First-principles data

Task: estimate the DFT-PBEsol result for an antimony atom occupying a germanium lattice site (next to 3 Ge and 1 Si) in triclinic Ge7Si5 (P1, No. 1) (substituted fraction x = 1/21).
Answer: substitution energy 0.94 eV

Task: estimate the DFT-PBE result for the (001) face of FeB-type titanium monosilicide (Pnma, No. 62) (5.0 Å thick film).
Answer: work function 4.30 eV

Task: estimate the HSE06@PBE result for the (100) face of trirutile magnesium ditantalate (9.5 Å thick film).
Answer: ionization energy 9.31 eV

Task: estimate the HSE06@PBE result for the (100) face of orthorhombic ordered Hf0.5Zr0.5O2 (Pmmn, No. 59) (7.1 Å thick film).
Answer: calculated smallest direct gap 5.492 eV